First-principles data

[r2SCAN+D3(BJ)] AgSe3I (Pmna), Br substituting for Se (3-fold site), 1 in 24 (remark: doubtful: it includes the strain energy of another functional's geometry): substitution energy E_sub = 0.72 eV
[PBEsol] RuCo₃La₂Ge₄ (P4̄m2), neutral missing Ge atom (next to 2 Co and 2 Ru), 30-atom cell: D(E) averaged from about 0.4 eV below to about 0.4 eV above EF = 0.768 states/eV per atom, spin polarisation near the Fermi level = 7.72 %, maximum local spin moment = 0.410 Bohr magnetons
[SevenNet-l3i5 (machine-learned potential)] Ni₂Hf₃Si₄ (C2/m): volume per atom = 15.2 Å³/atom
[DD-RSH-CAM] Sn₂Ge₅Se₂Te₅ (Cm): theoretical widest band gap in the vicinity of the Fermi level = 0.578 eV, theoretical energy of the lowest unoccupied state relative to the highest occupied state = 0.578 eV
[HSE06] BaZnSe2 (Pnma), (001) surface, 7.6 Å film: E_vac − E_CBM = 2.76 eV
[PBEsol] Al₄Ni₂PtRu (P4/mmm), Au replacing Ni (site 1 of 2), 1 in 8: substitution energy E_sub = 1.07 eV
[HSE06] ordered Ga₀.₂₅Al₀.₇₅As₀.₇₅Sb₀.₂₅ (Amm2): length of lattice vector a = 4.109 Å, lattice parameter b = 8.218 Å, lattice parameter c = 11.61 Å
[HSE06] HgCs₂I₄ (P2₁), Se replacing I (site 3 of 4), 1 in 16 (remark: doubtful): theoretical widest band gap in the vicinity of the Fermi level = 1.349 eV